Calculated properties

[r2SCANh, of the electrons alone, at long wavelengths] CdSrB2O5 (No. 15): optical birefringence = 0.033, refractive index (RI) = 1.733
[r2SCAN] BeZnSe2 (No. 122): κL along the highest-κ direction at 300 K (r2SCAN, BTE) = 18.07 W m-1 K-1
[PBE0] AgF (Pm-3m): electronic dielectric constant = 3.75, min ω_opt(Γ) = 124 cm^-1, wavenumber of the highest vibrational mode at the Brillouin zone center with TO–LO splitting = 282 cm^-1; vs lab value: AgF (rock salt, Fm-3m): electronic permittivity 2.9
[r2SCAN+U] CdFe2(AsO4)2(OH)2 (P21/c): largest local moment = 3.98 μ_B, μ0M = 0.00 T, energetic preference for ferromagnetism over the lowest-lying alternative ordering = -49 meV per magnetic atom
[r2SCAN] Zr2SrBaO6 (No. 65): rigidity modulus = 96 GPa, Young's modulus of elasticity = 239 GPa
[r2SCAN+rVV10] Hf2LaF11 (No. 72): volume per atom = 15 Å^3/atom
[r2SCAN+rVV10] Ba2Mg(BO3)2 (R-3m): computed VBM–CBM gap = 5.6 eV
[perturbation theory (r2SCAN)] Zn2Ge3O8 (No. 212): electronic dielectric constant supplied to AMSET = 3.7
[r2SCAN+rVV10] ordered Mg0.2Hg0.8S (No. 119): net spin moment = 0.0 μ_B/atom
[HSE06] ordered Hf0.5Zr0.5S3 (No. 6): computed VBM–CBM gap = 2.0 eV
[r2SCAN] Ta2As4O11 (P-1): incompressibility = 36 GPa
[r2SCAN] Ho2CdH2 (I4/mmm): calculated density = 8.80 g cm⁻³, E_hull (compound itself excluded from the hull) = -23 meV/atom, DOS at the Fermi level = 0.30 per eV per atom